DFT results

CsTlIn₂ICl₃ in #6
functional: HSE12
calculated bandgap energy: 3.17 eV

Sc₄CPb₂ in #139
functional: r²SCAN+SOC
calculated bandgap energy: 0.00 eV

MgCd3Se4 in P21/m, on the lattice of MgCd3S4
functional: HSEsol
calculated bandgap energy: 0.58 eV

RuNi3Cu4 in Cmm2, +2.25% shear strain between [010] and [100]
functional: HSE06
calculated bandgap energy: 0.00 eV